{"compound": "elpasolite K2LiAlF6", "space_group": "Fm-3m", "method": "GGA-PBE", "formation enthalpy [eV atom⁻¹]": -3.21}